Simulation summary

MgO [Fm-3m], Re on Mg's site / DFT-r2SCAN / shortest Re–O bond length, q = +3 1.97 Å / off-centre displacement of the Re atom at charge +3 0.01 Å / shortest Re–O bond length, q = +2 2.06 Å / off-centre displacement of the Re atom at charge +2 0.00 Å / shortest Re–O bond length, q = +1 2.09 Å / off-centre displacement of the Re atom at charge +1 0.01 Å
quartz (SiO2) [P3221], substitutional rhenium impurity at the silicon site / DD-RSH-CAM / shortest Re–O bond length, q = 0 1.84 Å / off-centre displacement of the Re atom at charge 0 0.02 Å / shortest Re–O bond length, q = -1 1.96 Å / off-centre displacement of the Re atom at charge -1 0.15 Å / shortest Re–O bond length, q = -2 1.84 Å / off-centre displacement of the Re atom at charge -2 0.75 Å